Computed values

At the r2SCAN+rVV10 level, Cu2GeTe3 in Cc shows a magnetic moment of 0.00 μB per atom.

According to r²SCAN, CaMnSi in P4/nmm has a magnetic moment of 0.00 μB per atom.

At the r2SCAN+rVV10 level, I12PSc7 in R-3 shows a magnetic moment of 0.00 μB per atom.

According to r2SCAN+rVV10, K2PtSe2 in Immm has a magnetic moment of 0.00 μB per atom.

According to r²SCAN, LaAuO3 in C2/m has a magnetic moment of 0.00 μB per atom.

According to r²SCAN, TeSO4 in Cc has a magnetic moment of 0.00 μB per atom.

According to HSEsol, Cd4Mg11Te16Zn in I-42m has a magnetic moment of 0.00 μB per atom.

According to r2SCAN+rVV10, CdMg2S3 in Cmc2_1 has a magnetic moment of 0.00 μB per atom.

At the r²SCAN level, F8In2Zn3 in R-3m shows a magnetic moment of 0.00 μB per atom.

According to r²SCAN, Ag5Se3 in P-1 has a magnetic moment of 0.00 μB per atom.

At the HSE level, Gd15Cu16ScO48 in R3 (remark: the magnetic order is undecided) shows a magnetic moment of 0.09 μB per atom.

At the GGA-PBEsol level, GeO32Zr15 in P1 shows a magnetic moment of 0.00 μB per atom.